Simulation summary

DFT (LDA) predicts that orthorhombic O$_{3}$Te (Pnna, orthorhombic) (remark: doubtful: it includes the strain energy of another functional's geometry) has an energy relative to the R-3c structure of 51.82 meV/atom.
r²SCAN+SOC predicts that monoclinic Lu$_{2}$Se$_{3}$ (P2$_{1}$/m, monoclinic) has an energy relative to the R-3c structure of 71.87 meV/atom.